Calculated properties

r²SCAN run on F diffusion along the Σ5 (001) twist grain boundary in bcc W (remark: this method missed its lab check) finished: migration barrier of the interstitial F (along [310]) = 0.82 eV, migration barrier of the interstitial F (along [-130]) = 0.82 eV